r²SCAN with HSE06 band edges + a hydrogenic model with r²SCAN's band mass predicts that gold at an interstitial site (Au_i) in rutile SnO2 (dopant-favourable growth limit, μ_Au − μ_Au(elemental) = 0 eV) (remark: a lower state may be missing; not checked against measurements) has a formation energy with Fermi level at valence band top (charge 0) of 6.04 eV.
r²SCAN+rVV10 gives the reaction Hf(NMe2)4 → Hf(NMe2)3* + NMe2* (Hf(NMe2)4 = tetrakis(dimethylamido)hafnium) at a full inhibitor layer of acetylacetone (enol) (bound by Hacac → C5H7O2* + ½ H2; 2.5 per nm²) on Ru (0001), bare (A = 1.57 nm² per cell) (remark: not checked against measurements; from a constrained structure, not a true saddle; the inhibitors move aside, over an unknown barrier) a transition-state energy (relative to the separated reactants) of 0.62 eV, an activation barrier (from the adsorbed state) of 1.60 eV and a shift of the transition-state energy by the inhibitor (inhibited less uninhibited surface, each at its best site) of 3.81 eV.
HSE06 ΔSCF on r²SCAN geometries predicts that the fluorine–vacancy complex (FO–VGa) in beta-Ga2O3 (charge -2, on the Ga site with 4 O at 1.84 to 1.87 Å, the Ga site with 4 O at 1.84 to 1.87 Å, the Ga site with 4 O at 1.84 to 1.87 Å and the O site with 3 Ga at 1.84 to 1.94 Å, atom: O with 3 Ga at 1.89 to 1.94 Å, 2.0 Å from the defect) (remark: such values missed their lab check) has a core-level O 1s binding-energy shift (relative to the same site in the perfect crystal) of -1.86 eV and a core-level O 1s binding-energy shift (relative to the mean over O's sites in the perfect crystal) of -1.76 eV.
r²SCAN+rVV10 gives the reaction O-H* + Ru(EtCp)2 → O-Ru(EtCp)* + EtCpH (Ru(EtCp)2 = bis(ethylcyclopentadienyl)ruthenium) at a full inhibitor layer of (dimethylamino)trimethylsilane (bound by SiMe3(NMe2) + H* → SiC3H9* + C2H7N; 3.4 per nm²), less one molecule per cell, on amorphous TiO2 with 4.1 OH per nm² (1.46 nm² cell) (remark: one patch of a glass that a learned potential made) a reacting H-C distance at the transition state of 1.39 Å, a reacting Ru-O distance at the transition state of 2.14 Å, a reacting O-H distance at the transition state of 1.22 Å, a reacting Ru-C distance at the transition state (shortest of 5) of 2.16 Å and a reacting Ru-C distance at the transition state (longest of 5) of 3.09 Å.
r²SCAN gives a freestanding 1.12 nm (110) film of Mo [Im-3m] (5-atomic-layer slab, ordered Cl adsorption on the top side at a coverage of 7.1 × 10¹⁴ atoms/cm²) a density of states at the Fermi level (per atom of the conductor) of 0.598 states/(eV atom).
transition-state theory on r²SCAN+rVV10 gives RuO4 adsorbed on a full inhibitor layer of CF3COOH (bound by CF3COOH + NH2* → C2O2F3* + NH3; 3.4 per nm²), less one molecule per cell, on a-Si3N4 slab terminated by NH2 (4.3 nm⁻²) and NH (4.3 nm⁻²) (A = 1.16 nm² per cell) (remark: not checked against measurements; one patch of a glass that a learned potential made; the slab has a lower form; with estimated vibrations) a Arrhenius activation energy of molecular desorption (250 °C) of 0.50 eV, a log10 of the prefactor of molecular desorption in s⁻¹ (250 °C) of 15.4, a log10 of the rate constant of molecular desorption in s⁻¹ (150 °C) of 9.4, a log10 of the rate constant of molecular desorption in s⁻¹ (250 °C) of 10.6 and a log10 of the rate constant of molecular desorption in s⁻¹ (350 °C) of 11.4.
B2GP-PLYP-D3(BJ)//ωB97X-D3(BJ) gives the gas-phase dissociative ionization e⁻ + GeF4(OMe2) → GeF4 + Me2O⁺ + 2 e⁻ (remark: not checked against measurements) a thermochemical threshold energy at 0 K of 10.29 eV.
GGA-PBEsol gives Cl substituting for Si at the coincidence interface of B20 CoSi(001) with Ti(0001) (1 solute per 1.15 nm², 6:15 surface unit cell match, twist angle 0°, Ti strain 3.4% and -0.5%) (remark: the same calculation in r2SCAN missed its lab check; an idealized interface, with no sites tried inside the Ti; the partner has distorted; a lower structure may exist; a lower, rearranged form isn't counted; the interface was relaxed in a higher electronic state; the conductor would break within itself first) a Rice-Wang change in the work of separation per solute atom (negative if embrittling) (solute on the Ti fracture surface) of -1.88 eV.
HSE predicts that tungsten replacing hafnium (WHf) in ferroelectric orthorhombic HfO2 (lowest-energy structure taken separately for each charge) (remark: not checked against measurements) has a lowest principal value of the elastic dipole (positive if it expands the crystal) (charge +2, Fermi level at the valence band top) of -10.6 eV, a middle principal value of the elastic dipole (positive if it expands the crystal) (charge +2, Fermi level at the valence band top) of -7.3 eV and a highest principal value of the elastic dipole (positive if it expands the crystal) (charge +2, Fermi level at the valence band top) of 1.1 eV.
CCSD(T)//ωB97X-D3(BJ) gives the gas-phase ion-pair dissociation e⁻ + IrH(CO)2 → Ir(CO)2⁺ + H⁻ + e⁻ (remark: not checked against measurements; a ground state's spin is unsure) a thermochemical threshold energy at 0 K of 10.56 eV.
transition-state theory on r²SCAN+rVV10 gives the reaction Si-O + HBr → Si-Br + H-O of one molecule with one Si-O bond in amorphous Si2N2O (at one 1.63 Å bond picked as typical, with the attacked Si bonded to 2 O and 2 N, and the leaving O to 2 Si at an angle of 135° to the bond) (remark: not checked against measurements; a learned potential made the glass; may be several orders of magnitude too high; the highest of 2 saddles; no tunnelling or back reaction) a log10 of the rate constant in s⁻¹ (once the molecule is beside the bond, 25 °C) of 8.6 and a log10 of the rate per bond in s⁻¹ (in equilibrium with the gas at 1 bar, 25 °C) of -56.6.
B2GP-PLYP-D3(BJ)//ωB97X-D3(BJ) predicts that gaseous IrF3(OH)⁻ (triplet, anion of: trifluoro(hydroxo)iridium) (remark: the singlet is spin-contaminated, so the true gap is probably about twice this) has an electronic energy of the singlet relative to the triplet of 0.37 eV.